Simulation summary

Q: What does B2GP-PLYP-D3(BJ)//ωB97X-D3(BJ) give for the gas-phase dissociation TiCpMe3 → TiMe3 + Cp (remark: not checked against measurements)?
A: The BDE at 0 K is 4.03 eV.

Task: estimate the transition-state theory on rev-vdW-DF2//r2SCAN+rVV10 result for the reaction Mo(C6H6)2 → C12H11Mo* + H* (by C-H scission) on pristine Co(0001) (0.84 nm² slab cell, gas phase at 10 Pa) (remark: this method missed its lab check on sticking probabilities; a higher saddle may lie on the way; a structure isn't fully relaxed; assumes that the H is carried off; crowded by its periodic images; the adsorbed molecule has a nearly broken bond).
Answer: base-10 logarithm of the per-site net rate in s⁻¹ at 150 °C, assuming no competing reactions 3.4, base-10 logarithm of the per-site net rate in s⁻¹ at 250 °C, assuming no competing reactions 4.1, base-10 logarithm of the per-site net rate in s⁻¹ at 350 °C, assuming no competing reactions 4.1 and base-10 logarithm of the per-site net rate in s⁻¹ at 450 °C, assuming no competing reactions 4.1

Q: What does rev-vdW-DF2 give for the reaction IrO(EtCp)* → IrO* + (EtCp)* on Ir(111) (remark: a much lower path may exist; DFT didn't follow the whole path)?
A: The breaking Ir-C bond distance at the TS is 2.67 Å, the rigid-slab imaginary frequency at the first-order saddle point, given as a positive number is 16 cm-1, the Bader charge on the adsorbate in the transition state (net) is -0.49 e and the zero-point vibrational energy correction to the forward reaction barrier is -0.05 eV.

Q: What does HSE06 on r2SCAN+rVV10 geometries give for a free-standing (100) film of 6 cation layers cut from brookite (Pbca) TiO2 (indexed on a 9.2 × 5.4 × 5.1 Å cell, with 1 HCl taken up on each face per 28 Å² cell) (remark: not checked against measurements; sensitive to the arrangement of H; the k-mesh can miss a band edge)?
A: The electron affinity (EA) based on the bulk conduction band edge, averaged over the top and bottom surfaces is 5.42 eV.

Task: estimate the RPBE//rev-vdW-DF2 result for the reaction HI* + O* → OH* + I* on Si-terminated TaSi2(10-12) (remark: the surface itself rearranges).
Answer: Ea relative to separately adsorbed reactants 0.16 eV

Q: What does r2SCAN-D4//PBE0-D3(BJ) give for the gas-phase reaction BiH2(NEtMe) → BiH3 + MeN=CHMe (remark: not checked against measurements)?
A: The reaction enthalpy at 298 K is 46.2 kJ/mol.

Task: estimate the r2SCAN+rVV10//rev-vdW-DF2 result for the surface reaction CpH(ads) → Cp(ads) + H(ads) on HfN(100) with Hf/N termination (remark: not checked against measurements; the program warned about an electronic state).
Answer: energy of reaction with all species adsorbed separately -0.62 eV

Q: What does HSE06 give for a missing oxygen atom (VO) in low quartz (silicon dioxide) (charge +1, spin 1/2, about C1 symmetry, nucleus: O with 2 Si at 1.61 to 1.62 Å, 3.47 Å from the atom with the most spin) (remark: this charge is never the stable one)?
A: The ¹⁷O hyperfine coupling (Axx + Ayy + Azz)/3 is -2.84 MHz, the ¹⁷O anisotropic hfi parameter (A∥ − a)/2 is -0.36 MHz, the ¹⁷O NQCC is -5.40 MHz, the EFG asymmetry (Vxx − Vyy)/Vzz is 0.21, the spin-up minus spin-down electron count in the atom's Voronoi cell is 0.002 electrons and the p-projected spin magnetization within the atom's PAW sphere is 0.001 electrons.

Q: What does LAK on r2SCAN geometries give for an In atom (neighbours O at 2.07, 2.07, 2.15, 2.16 and 2.29 Å; nearest metal Ga at 2.91 Å; 2.43 Å from the defect) at an O vacancy (charge +1; the missing O was bonded to 3 In; nearest metals In at 2.1 Å, In at 2.3 Å, In at 2.4 Å, Ga at 3.6 Å and Zn at 3.7 Å) in low-density a-InGaZnO4 (ρ = 5.53 g/cm³) (remark: not checked against measurements; a learned potential made the glass; the isotropic part lacks core polarization; this form is never the stable one in HSE06)?
A: The A_iso(¹¹⁵In) is 102 MHz, the ¹¹⁵In hyperfine interaction along the principal axis of weakest coupling is 98.0 MHz, the principal hyperfine parameter Aii of ¹¹⁵In (second largest in magnitude) is 99.0 MHz and the ¹¹⁵In hyperfine coupling tensor principal component (largest in magnitude) is 111 MHz.

Q: What does r2SCAN+rVV10//rev-vdW-DF2 give for O* + HI* → I* + OH* on Mo(111) (remark: the same calculation in rev-vdW-DF2 missed its lab check)?
A: The Ea relative to separately adsorbed reactants is 0.41 eV.

Q: What does HSE06 give for a vacancy of Hf in monoclinic HfO2 in P21/c (net spin 0 μB at charge 0 and 1 μB at charge -1)?
A: The ΔQ (0/-1) is 5.47 amu^½ Å and the maximum ionic displacement between the 0 and -1 charge states is 0.79 Å.

Q: What does r2SCAN-D4//ωB97X-D3(BJ) give for the gas-phase dissociative electron attachment e⁻ + ZnHEt → ZnH⁻ + C2H5 (remark: not checked against measurements)?
A: The thermochemical threshold Eth(0 K) is 1.87 eV.

Task: estimate the PBE0-D3(BJ)//ωB97X-D3(BJ) result for the gas-phase dissociative ionization e⁻ + MgH(tBu) → Mg(tBu)⁺ + H + 2 e⁻ (remark: not checked against measurements).
Answer: thermochemical threshold Eth(0 K) 8.92 eV

Q: What does HSE06 at r2SCAN's lattice give for the magnesium–magnesium complex (MgSi–MgSi) in beta-trisilicon tetranitride (charge -2, C1 symmetry, local vibrational mode: the 2nd highest of 2 found about its light atoms, mostly of atoms other than the defect's Mg) (remark: the defect has a further local mode, which wasn't calculated; further local modes may be missing)?
A: The ω_harm is 1201 cm-1.

Task: estimate the transition-state theory on rev-vdW-DF2//r2SCAN+rVV10 (no better than guessing on published processes) result for the initial uptake of MoCl5 after the inhibitor benzotriazole (100 Pa; a layer with a one-molecule gap in each cell wherever it stays) on bare Mo(110) versus amorphous SiO2 with 4.1 OH per nm² (precursor at 10 Pa) (remark: this method missed its lab check on sticking probabilities; first steps on ideal surfaces, not a film's selectivity; one patch of a glass that a learned potential made; the slab has a lower form; this approach missed its lab check on selectivity; uptake on Mo(110) may be too high; uptake on SiO2 may be too low).
Answer: log10 of the relative uptake rate on Mo(110) versus SiO2 at 250 °C 3.8 and log10 of the relative uptake rate on Mo(110) versus SiO2 at 400 °C 4.0

Q: What does r2SCAN+rVV10//rev-vdW-DF2 give for loss of one F atom from adsorbed SiF2N(CH3)2 to the surface, forming SiFN(CH3)2* and F*, on Si-terminated WSi2(112) in the tetragonal phase (remark: the same calculation in rev-vdW-DF2 missed its lab check)?
A: The intrinsic activation energy of the surface step, from the adsorbed reactant is 0.79 eV.

Task: estimate the r2SCAN result for Si substituting for N at an IDB*-type inversion domain boundary on (10-10) in aluminium nitride (AlN) in P63mc, no. 186 (net charge -1 e) (remark: not checked against measurements).
Answer: ΔE_seg (site adjacent to the fault plane, nearest position, negative = segregation favored) 0.028 eV and segregation energy at the lowest-energy site near the fault (negative = bound) -0.014 eV

Q: What does r2SCAN+rVV10 on rescaled rev-vdW-DF2 geometries give for Br in place of one Ni atom 2.1 Å below the Al/Ni-terminated NiAl(110) surface (remark: the same calculation in rev-vdW-DF2 missed its lab check on pure metals; metastable, as a structure with a displaced host atom lies over 1 eV lower)?
A: The formation energy of substitutional Br on the Ni site, with μ_Br from gas-phase HBr − ½ H2 and μ_Ni from ferromagnetic bulk Ni is 4.56 eV and the energy change on moving the impurity to this site from an equivalent site 4.2 Å below the surface is -0.90 eV.

Task: estimate the LDA result for vacancy-compensated ZrO2:Al (space group P42/nmc, 12.5 at.% Al on a cation basis, 3.12% of O sites empty, dopants successively filling neighboring cation planes ⊥ b of the polar phase) (Zr28Al4O62 supercell, cell shape and volume relaxed to zero stress) (remark: not checked against measurements).
Answer: ⟨ε∞⟩ 5.28

Task: estimate the RPBE on r2SCAN+rVV10 geometries result for free-standing defect-free H-phase MoS2 monolayer with one Ag adatom, at 4% biaxial tensile strain (remark: not checked against measurements).
Answer: permeation barrier across the sheet, referenced to the landing site 3.89 eV

Q: What does transition-state theory on optB88-vdW//r2SCAN+rVV10 give for the reaction HfCp(NMe2)3 → Hf(C5H5)(NMe2)2* + NMe2* (HfCp(NMe2)3 = (cyclopentadienyl)tris(dimethylamido)hafnium) at a full inhibitor layer of pivalic acid (bound by tBuCOOH → C5H9O2* + ½ H2; 3.4 per nm²) on bare Cu(111) (1.48 nm² cell, gas at 10 Pa) (remark: not checked against measurements; a structure isn't fully relaxed; from a constrained structure, not a true saddle; the inhibitors move aside, over an unknown barrier; with estimated vibrations)?
A: The log10[k(250 °C)/s⁻¹] for the adsorbed precursor state reacting is -25.5.

Task: estimate the HISS result for interstitial H in non-crystalline In-Ga oxide of metal ratio In:Ga = 2:1 (model 6 (180 atoms/cell), Fermi level at EC, reservoir ½H2) (remark: a learned potential made the glass; not checked against measurements).
Answer: E_form (q = +1, most stable site) -0.98 eV, most-stable-site formation energy (charge -1, only hydridic H counted at -1) 0.41 eV and most-stable-site formation energy (charge -1, OH plus two adjacent trapped electrons) -0.51 eV

Q: What does optB88-vdW//rev-vdW-DF2 give for Ru(10-15) with adsorbed HCHO (remark: the same calculation in rev-vdW-DF2 missed its lab check on binding energies)?
A: The Gibbs adsorption energy within the harmonic approximation at 200 °C and 10 Pa is -0.55 eV, the Gibbs adsorption energy within the harmonic approximation at 300 °C and 10 Pa is -0.31 eV and the Gibbs adsorption energy within the harmonic approximation at 400 °C and 10 Pa is -0.06 eV.

Q: What does r2SCAN give for a Ga atom (neighbours O at 1.86, 1.88, 1.91, 1.94 and 2.07 Å; nearest metal Ga at 2.80 Å; 2.57 Å from the defect) at interstitial H (charge +1; as a hydroxyl; nearest metals Ga at 2.5 Å, Ga at 2.6 Å, Ga at 2.6 Å, Ga at 3.2 Å and Ga at 3.3 Å) in amorphous Ga2O3 (remark: not checked against measurements; a learned potential made the glass; without the cell's charged background, about 0.2 eV higher per unit of positive charge; with the core hole its sign may differ)?
A: The initial-state Ga 1s binding energy relative to the average for gallium in the defect-free film is 0.10 eV and the initial-state chemical shift of the Ga 1s XPS binding energy from the same atom's defect-free value is 0.21 eV.

Q: What does r2SCAN + transition-state theory give for interstitial H in amorphous In-Ga-Zn oxide (In:Ga:Zn = 10:1:1) (177-atom sample no. 4) (remark: a learned potential made the glass; the activation energy is too high, to judge by measurements)?
A: The log10 D (cm²/s) at 100 °C, q = +1 is -20.2, the log10 D (cm²/s) at 200 °C, q = +1 is -16.4, the log10 D (cm²/s) at 300 °C, q = +1 is -13.9 and the log10 D (cm²/s) at 400 °C, q = +1 is -12.1.

Q: What does RPBE on rescaled r2SCAN geometries give for H trapped at a vacancy of Nb in NbN in P-6m2 (remark: not checked against measurements)?
A: The common logarithm of the vacancy content per matrix atom that puts half of the H in H–vacancy complexes at 100 °C is -10.3, the common logarithm of the vacancy content per matrix atom that puts half of the H in H–vacancy complexes at 400 °C is -6.1 and the common logarithm of the vacancy content per matrix atom that puts half of the H in H–vacancy complexes at 800 °C is -4.1.

Task: estimate the HSE06 result for the nitrogen–vacancy complex (NC–VC) in 3C-carborundum (global-minimum configuration found for each charge state) (remark: a charge isn't stable at this strain; not checked against measurements).
Answer: ΔEf at -2% biaxial strain in the (001) plane, lowest-energy defect orientation, q = -1, EF = E_VBM -284 meV and ΔEf at +2% biaxial strain in the (001) plane, lowest-energy defect orientation, q = -1, EF = E_VBM -244 meV

Task: estimate the r2SCAN result for F interstitial in a TiN(001)/monoclinic HfO2(010)/TiN(001) stack containing 3.7 additional O per nm² (distance to the outermost electrode plane 2.6 Å, interface 1, sheet density 9.4×10¹³ cm⁻²) (remark: one site in one model; includes a wider rearrangement of the stack; not checked against measurements).
Answer: defect formation energy at the electrode Fermi level, referenced to F2 molecules -3.30 eV

Q: What does r2SCAN+rVV10//rev-vdW-DF2 give for the reaction Sc(N(CH3)2)2* → Sc(CH3NCH2)(N(CH3)2)* + H* on Al/Sc-terminated Al3Sc(111) (remark: the same calculation in rev-vdW-DF2 missed its lab check)?
A: The intrinsic activation energy of the surface step, from the adsorbed reactant is 0.89 eV.

Task: estimate the r2SCAN result for InP (F-43m) with Bi on 1.56% of the P sites (3.1×10²⁰ cm⁻³) (periodic array of neutral dopants, at the undoped r2SCAN+rVV10 lattice, no spin-orbit coupling) (remark: not checked against measurements).
Answer: conduction band velocity normalized to the undoped band's at the level one electron per dopant would reach (corrected for the dopant array's band folding) 1.01, Bloch spectral weight of the unfolded CB where EF would lie if each dopant donated one electron 98 %, site-projected CB weight on Bi (at the filling level for 1 electron/dopant) 0.3 % and replaced-atom character of the undoped conduction band at the energy corresponding to a filling of one electron per dopant 0.6 %

Q: What does PBE0-D3(BJ)//ωB97X-D3(BJ) give for gaseous TaCl4(NC4H8) (name: tetrachloro(pyrrolidino)tantalum) (remark: not checked against measurements)?
A: The vertical ionization energy is 9.25 eV, the ionization energy (adiabatic) is 8.21 eV, the vertical electron affinity is 1.58 eV, the adiabatic electron affinity EA_ad is 1.86 eV and the anion vertical detachment energy is 2.22 eV.

Q: What does PBE0-D3(BJ)//ωB97X-D3(BJ) give for the gas-phase ion-pair formation e⁻ + ZrF4(AsH3) → ZrF4⁻ + AsH3⁺ + e⁻ (remark: not checked against measurements)?
A: The thermochemical threshold Eth(0 K) is 9.43 eV.